transition-state theory on r²SCAN+rVV10 run on Cu(111) (clean surface), reaction C3H7O* + H2 → iPrOH + H* at a full inhibitor layer of isopropanol (bound by iPrOH → C3H7O* + ½ H2; 3.4 per nm²), 1.48 nm² cell, gas at 10 Pa (remark: this method missed its lab check on layers' densities and losses) finished: log10 of the rate constant of desorption of the gaseous product in s⁻¹ (250 °C) = 10.9, log10 of the reaction probability per collision (250 °C) = -7.0
transition-state theory on r²SCAN+rVV10 run on pristine (100) surface of TiN, reaction C2H5S* + H2 → C2H6S + H* at a full inhibitor layer of diethyl sulfide (bound by Et2S → C2H5S* + C2H5*; 2.2 per nm²), 1.78 nm² cell, gas at 10 Pa (remark: this method missed its lab check on layers' densities and losses) finished: log10 of the rate constant of desorption of the gaseous product in s⁻¹ (250 °C) = 6.5, log10 of the reaction probability per collision (250 °C) = -13.3